Computed values

TlBaAsS4 [P21/m] / r2SCAN+rVV10 / first moment of the normalized thallium partial phonon density of states: 40 cm-1 / first moment of the normalized barium partial phonon density of states: 83 cm-1 / first moment of the normalized arsenic partial phonon density of states: 226 cm-1 / first moment of the normalized sulfur partial phonon density of states: 213 cm-1
B4CuO10Sc2 [P21/c, monoclinic] / r²SCAN / first moment of the normalized copper partial phonon density of states: 222 cm-1 / first moment of the normalized scandium partial phonon density of states: 266 cm-1 / first moment of the normalized boron partial phonon density of states: 836 cm-1 / first moment of the normalized oxygen partial phonon density of states: 563 cm-1